Computed values

With r2SCAN, we obtain for an O atom (bonded to 2 In and 1 Ga; 3.48 Å from the defect) at an O vacancy with one H 2.6 Å away (charge -1; as H on metal; the missing O was bonded to 2 In and 1 Ga; the metals nearest to the vacant site are Ga at 1.6 Å, In at 1.9 Å, In at 2.0 Å, Ga at 3.6 Å and In at 3.7 Å) in a-InGaO (In:Ga = 1:1) (remark: not checked against measurements; a learned potential made the glass; metals trap two of the electrons, and in HSE06 such forms are almost never as stable as charge +1; without the cell's charged background, about 0.2 eV higher per unit of positive charge; with the core hole its sign may differ) an initial-state O 1s core-level binding energy shift relative to the O average in the defect-free film of -0.20 eV and a defect-induced initial-state shift in the O 1s binding energy of the same atom of -0.09 eV.

With r2SCAN, we obtain for an O atom (bonded to 2 In and 1 Ga; 2.75 Å from the defect) at interstitial H (charge -1; as a hydroxyl; nearest metals In at 2.6 Å, Zn at 2.6 Å, In at 2.7 Å, Ga at 2.8 Å and Ga at 3.0 Å) in amorphous In-Ga-Zn-O (In:Ga:Zn = 3:2:1) (remark: not checked against measurements; a learned potential made the glass; it may ionize in a larger cell; metals trap two of the electrons, and in HSE06 such forms are almost never as stable as charge +1; without the cell's charged background, about 0.2 eV higher per unit of positive charge; with the core hole its sign may differ) an initial-state O 1s core-level binding energy shift relative to the O average in the defect-free film of 0.15 eV and a defect-induced initial-state shift in the O 1s binding energy of the same atom of -0.06 eV.

With r2SCAN, we obtain for an O atom (bonded to 3 Ga; 3.48 Å from the defect) at an O vacancy with one H 2.6 Å away (charge -1; as H on metal; the missing O was bonded to 1 Ga and 3 Zn; the metals nearest to the vacant site are Ga at 1.5 Å, Zn at 1.7 Å, Zn at 1.8 Å, Zn at 3.0 Å and Ga at 3.3 Å) in amorphous In-Ga-Zn-O (In:Ga:Zn = 1:3:2) (remark: not checked against measurements; a learned potential made the glass; metals trap two of the electrons, and in HSE06 such forms are almost never as stable as charge +1; without the cell's charged background, about 0.2 eV higher per unit of positive charge; with the core hole its sign may differ) an initial-state O 1s core-level binding energy shift relative to the O average in the defect-free film of 0.34 eV and a defect-induced initial-state shift in the O 1s binding energy of the same atom of -0.39 eV.

Calculations on an O atom (bonded to 1 Ga and 3 Zn; 2.95 Å from the defect) at an O vacancy holding one H (charge +1; as H on metal; the missing O was bonded to 1 Ga and 3 Zn; nearest metals Zn at 1.7 Å, Zn at 2.1 Å, Zn at 2.2 Å, Ga at 3.0 Å and Zn at 3.4 Å) in a-GaZnO (Ga:Zn = 1:5) with r2SCAN (remark: not checked against measurements; a learned potential made the glass; without the cell's charged background, about 0.2 eV higher per unit of positive charge; with the core hole its sign may differ) yield an initial-state O 1s core-level binding energy shift relative to the O average in the defect-free film of 0.14 eV and a defect-induced initial-state shift in the O 1s binding energy of the same atom of -0.05 eV.

Calculations on an O atom (bonded to 2 Ga and 1 Zn; 2.53 Å from the defect) at an O vacancy holding one H (charge +1; as H on metal; the missing O was bonded to 1 Ga and 2 Zn; nearest metals Zn at 2.0 Å, Ga at 2.1 Å, Zn at 2.3 Å, Ga at 2.9 Å and Ga at 3.2 Å) in a-GaZnO (Ga:Zn = 1:1) with r2SCAN (remark: not checked against measurements; a learned potential made the glass; without the cell's charged background, about 0.2 eV higher per unit of positive charge; with the core hole its sign may differ) yield an initial-state O 1s core-level binding energy shift relative to the O average in the defect-free film of 0.22 eV and a defect-induced initial-state shift in the O 1s binding energy of the same atom of -0.17 eV.

With r2SCAN, we obtain for an O atom (bonded to 2 In and 1 Ga; 3.62 Å from the defect) at an O vacancy (charge 0; the missing O was bonded to 3 In and 1 Ga; nearest metals In at 1.7 Å, Ga at 2.1 Å, In at 2.3 Å, In at 2.4 Å and Ga at 3.0 Å) in amorphous In-Ga oxide (In:Ga = 1:2) (remark: not checked against measurements; a learned potential made the glass; with the core hole its sign may differ) an initial-state O 1s core-level binding energy shift relative to the O average in the defect-free film of -0.74 eV and a defect-induced initial-state shift in the O 1s binding energy of the same atom of 0.06 eV.

Calculations on an O atom (bonded to 3 In and 1 Zn; 3.33 Å from the defect) at an O vacancy holding two H (charge +2; as one H on metal and a hydroxyl; the missing O was bonded to 4 Zn; nearest metals Zn at 1.9 Å, Zn at 1.9 Å, Zn at 2.1 Å, Zn at 3.2 Å and Zn at 3.4 Å) in amorphous In-Zn oxide (In:Zn = 1:3) with r2SCAN (remark: not checked against measurements; a learned potential made the glass; without the cell's charged background, about 0.2 eV higher per unit of positive charge; with the core hole its sign may differ) yield an initial-state O 1s core-level binding energy shift relative to the O average in the defect-free film of 0.20 eV and a defect-induced initial-state shift in the O 1s binding energy of the same atom of 0.06 eV.

Calculations on an O atom (bonded to 1 In and 3 Zn; 3.05 Å from the defect) at an O vacancy holding one H (charge +1; as H on metal; the missing O was bonded to 2 Ga and 1 Zn; nearest metals Ga at 1.7 Å, Zn at 2.1 Å, Ga at 2.8 Å, Zn at 2.9 Å and In at 3.4 Å) in amorphous In-Ga-Zn oxide (In:Ga:Zn = 2:1:2) with r2SCAN (remark: not checked against measurements; a learned potential made the glass; includes a lasting rearrangement of the glass; without the cell's charged background, about 0.2 eV higher per unit of positive charge; with the core hole its sign may differ) yield an initial-state O 1s core-level binding energy shift relative to the O average in the defect-free film of -0.18 eV and a defect-induced initial-state shift in the O 1s binding energy of the same atom of 0.08 eV.